Calculated properties

## InGaAsSb (P3m1), (11-20) surface, 8.6 Å film
GGA-PBEsol results
mean NN distance: 2.557 Å
film thickness measured between the outermost atomic centers: 7.608 Å
smallest interatomic separation: 2.441 Å